First-principles data

Calculations on monoclinic Au2 Ca1 S3 Sn1 Te1 (Cm) with PBEsol yield a Debye characteristic temperature from elastic data of 153.0 K.